DFT results

Task: estimate the CHGNet 0.3.0 (machine-learned potential) result for InGaSb2 in P3m1 (-2% biaxial strain in the (0001) plane) (remark: without LO-TO splitting).
Answer: ω_max(Γ) 154 cm⁻¹

Task: estimate the PBE+D3(BJ) result for HfTaSe₄ in P2/m (-2.4% biaxial strain in the (100) plane) (remark: without LO-TO splitting).
Answer: ω_max(Γ) 253 cm⁻¹